First-principles data

Formula	Symmetry	Theory	Result
Fe5Ir	Cmmm, #65	PET-OMat-S (machine-learned potential)	Hill shear modulus 86.07 GPa; Young's modulus (Voigt–Reuss–Hill average) 217.9 GPa; ν_H 0.266; speed of sound (longitudinal, polycrystalline) 5.057 km s⁻¹; transverse sound velocity v_t of the polycrystalline aggregate 2.856 km s⁻¹; Debye temperature Θ_D from the average sound velocity 409.0 K
InAl4N5	I-4	PET-OMAD-S (machine-learned potential)	Hill shear modulus 94.65 GPa; Young's modulus (Voigt–Reuss–Hill average) 242.0 GPa; elastic tensor component C11 282.5 GPa; elastic tensor component C12 114.9 GPa; elastic tensor component C13 147.0 GPa; elastic tensor component C33 255.7 GPa
Ba3In4O9	R-3, #148	DFT-PBEsol	Hill shear modulus 47.04 GPa; Young's modulus (Voigt–Reuss–Hill average) 124.5 GPa; elastic tensor component C11 199.1 GPa; elastic tensor component C12 88.74 GPa; elastic tensor component C13 63.62 GPa
Y2C3N6	C2/m, #12	PET-OMAD-S (machine-learned potential)	Hill shear modulus 44.70 GPa; Young's modulus (Voigt–Reuss–Hill average) 117.4 GPa; ν_H 0.313; speed of sound (longitudinal, polycrystalline) 6.762 km s⁻¹; transverse sound velocity v_t of the polycrystalline aggregate 3.525 km s⁻¹; Debye temperature Θ_D from the average sound velocity 506.0 K
CoAg5	P4/mmm, #123	EAM (force field)	Hill shear modulus 37.26 GPa; Young's modulus (Voigt–Reuss–Hill average) 100.7 GPa; elastic tensor component C11 181.5 GPa; elastic tensor component C12 65.37 GPa; elastic tensor component C13 98.02 GPa; elastic tensor component C33 130.1 GPa
CdZn2STe2	C222	PET-OMAD-S (machine-learned potential)	Hill shear modulus 22.01 GPa; Young's modulus (Voigt–Reuss–Hill average) 58.60 GPa; ν_H 0.331; speed of sound (longitudinal, polycrystalline) 3.772 km s⁻¹; transverse sound velocity v_t of the polycrystalline aggregate 1.896 km s⁻¹; Debye temperature Θ_D from the average sound velocity 219.5 K
LaEuPd6Au4	Immm, #71	MACE-MPA-0 (machine-learned potential)	Hill shear modulus 43.42 GPa; Young's modulus (Voigt–Reuss–Hill average) 115.1 GPa; ν_H 0.326; speed of sound (longitudinal, polycrystalline) 3.754 km s⁻¹; transverse sound velocity v_t of the polycrystalline aggregate 1.909 km s⁻¹; Debye temperature Θ_D from the average sound velocity 234.9 K
TiSn3S6Se2	C2/m	DFT-PBEsol	Hill shear modulus 23.77 GPa; Young's modulus (Voigt–Reuss–Hill average) 59.30 GPa; ν_H 0.247; speed of sound (longitudinal, polycrystalline) 3.950 km s⁻¹; transverse sound velocity v_t of the polycrystalline aggregate 2.289 km s⁻¹
Ba2SrSnO	P4/mmm, #123	PET-OMAD-S (machine-learned potential)	Hill shear modulus 33.63 GPa; Young's modulus (Voigt–Reuss–Hill average) 79.81 GPa; frequency of the highest optical mode at Γ in the computed cell 200.7 cm⁻¹; mixing enthalpy with respect to Pm-3m Ba3SnO and Pm-3m Sr3SnO 16.74 meV/atom; ν_H 0.187; speed of sound (longitudinal, polycrystalline) 3.984 km s⁻¹
ordered SrGe2Sb1.5As0.5	Cm, #8	DFT-PBEsol	Hill shear modulus 31.30 GPa; Young's modulus (Voigt–Reuss–Hill average) 77.15 GPa; ν_H 0.232; speed of sound (longitudinal, polycrystalline) 3.971 km s⁻¹; transverse sound velocity v_t of the polycrystalline aggregate 2.345 km s⁻¹; Debye temperature Θ_D from the average sound velocity 259.7 K
Ti3TaC2	R-3m, #166	MACE-MPA-0 (machine-learned potential)	Hill shear modulus 54.26 GPa; Young's modulus (Voigt–Reuss–Hill average) 146.4 GPa; elastic tensor component C11 335.0 GPa; elastic tensor component C12 111.1 GPa; elastic tensor component C13 86.46 GPa; elastic tensor component C33 237.6 GPa
Rb3YCl6	R-3	PET-MAD-S 1.6 (machine-learned potential)	Hill shear modulus 4.58 GPa; Young's modulus (Voigt–Reuss–Hill average) 12.38 GPa; elastic tensor component C11 26.95 GPa; elastic tensor component C12 14.00 GPa; elastic tensor component C13 8.48 GPa; elastic tensor component C33 15.88 GPa
Pb2CdI6	P-31m, #162	PET-OMAD-S+D3(BJ) (machine-learned potential)	Hill shear modulus 7.68 GPa; Young's modulus (Voigt–Reuss–Hill average) 20.29 GPa; elastic tensor component C11 30.99 GPa; elastic tensor component C12 11.84 GPa; elastic tensor component C13 13.87 GPa; elastic tensor component C33 28.35 GPa
MgTe	F-43m	DFT-r2SCAN	Hill shear modulus 13.77 GPa; Young's modulus (Voigt–Reuss–Hill average) 36.86 GPa; elastic tensor component C11 48.92 GPa; elastic tensor component C12 32.40 GPa; elastic tensor component C44 19.40 GPa; ν_H 0.338
BiSbSTeSe	Cm	rVV10	Hill shear modulus 18.82 GPa; Young's modulus (Voigt–Reuss–Hill average) 47.46 GPa; frequency of the highest optical mode at Γ in the computed cell 216.3 cm⁻¹; mixing enthalpy with respect to Cm BiSbSTe2 and Cm BiSbSSe2 -8.179 meV/atom; ν_H 0.261
ordered PbSnTe1.5Se0.5	Cm, #8	PET-OMAD-S (machine-learned potential)	Hill shear modulus 21.56 GPa; Young's modulus (Voigt–Reuss–Hill average) 55.04 GPa; frequency of the highest optical mode at Γ in the computed cell 118.4 cm⁻¹; ν_H 0.277; speed of sound (longitudinal, polycrystalline) 3.057 km s⁻¹; transverse sound velocity v_t of the polycrystalline aggregate 1.699 km s⁻¹